DFT results

| formula | symmetry | system | method | result |
|---|---|---|---|---|
| chalcopyrite silver gallium ditelluride | - | (110) surface, t_film = 8.9 Å | DFT (PBEsol) | surface energy σ 0.31 J/m2 |
| GeSiN2O | Cc | - | SevenNet-l3i5 (machine-learned potential) | volume per atom 13.1 Å³ per atom |